formula	system	functional	remark	result
rearranged model of NH<sub>2</sub>- and NH-bearing amorphous Si<sub>3</sub>N<sub>4</sub> with HF adsorbed at an areal density of 1.7 nm⁻²	reaction HF(g) → HF(surface, split or whole), periodic surface cell, 1.16 nm² in area	RPBE//r²SCAN+rVV10	not checked against measurements; a rebuilt layer, which a real surface needn't reach; its edge-sharing tetrahedra may be unusually reactive; one patch of a glass that a learned potential made	mean reaction energy (from zero up to this coverage) -2.31 eV; mean reaction energy (from 0.9 per nm² up to this coverage) -2.24 eV
amorphous SiO<sub>2</sub> surface with an OH density of 4.1 nm⁻²	MoO2Cl2 adsorbed on a full inhibitor layer of pyridine (bound by pyridine → pyridine*; 2.1 per nm²), 1.45 nm² of surface per supercell	HSE06-D3(BJ)//r²SCAN+rVV10	not checked against measurements; one patch of a glass that a learned potential made; the slab has a lower form	molecular adsorption energy (negative if bound) -1.18 eV